| Formula | Case | Method | Remark | Absolute IR intensity A per cell (E-field perpendicular to the surface) [km/mol] |
|---|---|---|---|---|
| otherwise H-terminated Si(110) | band of the umbrella of SiH3 bonded to Si (one mode per cell) at the reacting site before the step Si2H5* → SiH* + SiH4(g) (at two bonded surface atoms (Si-Si2H5 and Si-H)), 1.3 nm² surface cell | DFT-PBEsol | not checked against measurements | 51 |
| a-SiO2 terminated by OH at an areal density of 4.1 nm⁻² | band of the rock of CH3 bonded to C (mixed with the skeletal bend at N bonded to two C and Hf; skeletal bend at Hf bonded to three N and O; the 3rd highest in wavenumber of 3 such; one mode per cell) at the reacting site before the step O-H* + O-Hf(NEtMe)3* → (O)2Hf(NEtMe)2* + HNEtMe (earlier: Hf(NEtMe)4 binds at O-H and loses NEtMe as HNEtMe), 1.5 nm² surface cell | r2SCAN+rVV10 | not checked against measurements; one small patch, and a learned potential made the glass | 1.6 |